Computed values

With r2SCAN+rVV10, we obtain for HfTiCu (P4/nmm) (element: Cu) a V<sub>zz</sub>(Cu) of -4.74 10²¹ V/m², an asymmetry parameter of the electric field gradient at the copper site of 0.00, a ⁶³Cu nuclear quadrupole coupling constant (NQCC) of 25.20 MHz and a nuclear quadrupole resonance (NQR) frequency of copper-63 of 12.60 MHz.